{"compound": "Al4NiSc3Si", "space_group": "P-6", "method": "DFT (r2SCAN)", "density ρ [g/cm^3]": 3.58, "E_hull (compound itself excluded from the hull) [meV per atom]": 6, "E_coh per atom [eV/atom]": 4.65, "DOS(EF) [per eV per atom]": 0.39}
{"compound": "Bi4La3Pt3", "space_group": "I-43d", "method": "DFT (r2SCAN)", "B0 [GPa]": 79}